Crystal & Space group & Theory & Remark & Result \\
\hline
CdN$_{6}$ & C2 & HISS+SOC & doubtful & hole effective mass (harmonic mean over directions) 3.064 m_0 \\
Rb$_{4}$K$_{2}$Au$_{4}$BrCl & Imm2 & mBEEF & - & hole effective mass (harmonic mean over directions) 0.386 m_0; enthalpy of mixing ΔH$_{mix}$ from the I4/mmm end members Rb$_{6}$Au$_{4}$BrCl and K$_{6}$Au$_{4}$BrCl 4.495 meV/atom \\
Cd6ZnTe7 & R3m & AM05 & - & hole effective mass (harmonic mean over directions) 0.167 m_0 \\
SnHg3S4 & P-43m & DFT-LDA & - & hole effective mass (harmonic mean over directions) 0.856 m_0; C$_{11}$ 67.54 GPa; C$_{12}$ 56.22 GPa; C$_{44}$ -3.02 GPa \\
AgAuAl$_{2}$O$_{4}$ & P$\bar{6}$m2 & r2SCAN meta-GGA & - & hole effective mass (harmonic mean over directions) 0.482 m_0 \\
RbTl$_{3}$Si$_{2}$Se$_{6}$ & P1 & GGA-PBEsol & - & hole effective mass (harmonic mean over directions) 0.930 m_0; shear modulus (VRH average) 7.37 GPa; polycrystalline Young's modulus (Hill) 19.19 GPa; max. Γ phonon freq. (computed cell) 449.4 cm⁻¹; enthalpy of mixing ΔH$_{mix}$ from the P$\bar{1}$ end members Tl$_{2}$SiSe$_{3}$ and Rb$_{2}$SiSe$_{3}$ -4.944 meV/atom; Hill-averaged Poisson ratio 0.301 \\
Cu2CaSiS3Se & Cm & r2SCAN meta-GGA & - & hole effective mass (harmonic mean over directions) 0.733 m_0 \\
Na$_{2}$CuNbS$_{4}$ & I$\bar{4}$2m & TASK & - & hole effective mass (harmonic mean over directions) 1.857 m_0 \\